{"compound": "PtGeF6", "space_group": "Fm-3m", "method": "DFT (r2SCAN)", "largest atomic magnetic moment [μB]": 1.36, "volume magnetization μ_0M [T]": 0.00, "energy gain of the FM state over the most stable alternative spin configuration [meV per magnetic atom]": -47}
{"compound": "Nb2S", "space_group": "P4/nmm", "method": "DFT (r2SCAN)", "ΔH_f [eV/atom]": -0.8}